At the TASK on r2SCAN geometries level, antimony-doped SiGe (F-43m) with a dopant concentration of 2.2×10²⁰ atoms/cm³ (0.926% of the germanium replaced) (chemically ordered alloy, periodic neutral impurities, r2SCAN lattice of the undoped host, spin-orbit coupling neglected) (remark: the same calculation in HSE06 missed its lab check) shows a m*_opt (undoped host, rigid bands, same electron concentration) of 0.306 m_e and a bare plasma energy for the same number of electrons in the rigid bands of the undoped host of 0.988 eV.
According to DFT-HSE06, an interstitial boron atom (Bᵢ) in 4H-carborundum in P6₃mc, No. 186 (4H polytype, charge 0, spin 1/2, about Cs symmetry, nucleus: Si with 3 C at 1.86 to 1.87 Å and 1 B at 1.87 Å, 2.88 Å from the atom with the most spin) (remark: this charge is never the stable one) has a ∫(ρ↑ − ρ↓) dV over the atom's Voronoi cell of 0.063 electrons, a net s-electron spin within the atom's projector augmented-wave sphere of 0.015 electrons, a l = 1 component of the spin population in the atom's PAW sphere of 0.038 electrons and a d contribution to the site's PAW-sphere spin magnetisation of 0.004 electrons.